compound; symmetry; case; theory; remark; result
tetragonal samarium chromate(V); I4₁22; -; r2SCAN+U; -; "√⟨u²⟩ per Cartesian component for Sm at 298 K 0.070 Å; √⟨u²⟩ per Cartesian component for Cr at 298 K 0.069 Å; √⟨u²⟩ per Cartesian component for O at 298 K 0.098 Å"
rhombohedral Li₈TaNb₇O₂₄; R3; point defect F(O), at (0.02, 0.67, 0.22) on the 9b Wyckoff position; r2SCAN with HSE06 band edges; further charges may be stable; (+/0) level's depth below the conduction band minimum 0.69 eV
tetragonal Ir₂CuInB; P4/mmm; -; DFT (r2SCAN); -; "main component Vzz of the EFG tensor at Ir -25.6 ×10²¹ V/m²; Ir quadrupolar asymmetry parameter ηQ 0.55; magnitude of CQ(Ir) 505 MHz; highest Ir NQR frequency 265 MHz"
tetragonal La₂IrPt₃As₄; P4̄m2; Ir-193 Moessbauer spectrometry; DFT (r2SCAN); -; "Ir Mössbauer ΔEQ -2.98 mm/s; main component Vzz of the EFG tensor at Ir -19.3 ×10²¹ V/m²; Ir quadrupolar asymmetry parameter ηQ 0.00"
tetragonal V₂MoIr; P4/mmm; -; DFT (r2SCAN); -; "magnetic Curie temperature 207 K; TMF 230 K; Curie–Weiss θ 230 K; energy span of the magnon dispersion 450 meV"
orthorhombic Cu₂CdSnSe₂S₂; Fmm2; -; HSE06 with spin–orbit coupling; -; "thermopower of the undoped material at 600 K assuming DOS-proportional scattering -691 uV/K; thermopower of the undoped material at 900 K assuming DOS-proportional scattering -452 uV/K"
rhombohedral MnGe₃Br₈; R3̄m; -; r2SCAN with spin–orbit coupling; -; "Mn orbital moment for magnetization along [0.47 1 −0.80] 0.014 Bohr magnetons; Mn orbital moment for magnetization along [1 0.01 0] 0.014 Bohr magnetons"
Sr6Sn2N; Fm-3m; -; DFT (r2SCAN); -; E_form -0.8 eV/atom
Ag2HgGeS4; I-42m; neutral Hg vacancy, Hg-rich; DFT (r2SCAN); ends as Ag on Hg's site beside a vacancy of Ag; ΔEf 1.4 eV
monolayer BiOCl on Ag(100); -; -; r2SCAN+rVV10 with HSE06 band edges; this method failed a lab check: a barrier's change between two contacts, against spectra; barrier height ΦBn -0.473 eV
HfRhIrAl; I-4m2; -; DFT (r2SCAN); -; "main component Vzz of the EFG tensor at Ir 7.04 ×10²¹ V/m²; Ir quadrupolar asymmetry parameter ηQ 0.00; magnitude of CQ(Ir) 139 MHz; highest Ir NQR frequency 69.4 MHz"
monoclinic Na₂PaIrO₆; C2/m; -; DFT (r2SCAN); -; "magnitude of CQ(Ir) 257 MHz; highest Ir NQR frequency 147 MHz"
monoclinic Sr₂BN₂I; P2₁/m; 600 K; DFT (r2SCAN); -; median heat-carrier lifetime in the most thermally conductive direction 2.9 ps
Ga₀.₂₅Fe₀.₇₅N; F4̄3m; randomly mixed alloy; hybrid DFT (HSE06); -; theoretical VBM–CBM gap 2.1 eV
trigonal BaTaNbS₆; P3; -; r2SCAN+rVV10; -; "root mean square atomic displacement (Ba, ∥ c, 298 K) 0.163 Å; Ba RMS displacement ⊥ c at 298 K 0.136 Å; root mean square atomic displacement (Ta, ∥ c, 298 K) 0.163 Å; Ta RMS displacement ⊥ c at 298 K 0.098 Å; root mean square atomic displacement (Nb, ∥ c, 298 K) 0.136 Å; Nb RMS displacement ⊥ c at 298 K 0.100 Å"
orthorhombic V₃CP; Cmcm; -; DFT (r2SCAN); -; "lowest plasmon energy 21.49 eV; width of the photon-energy range with hyperbolic dispersion 0.00 eV"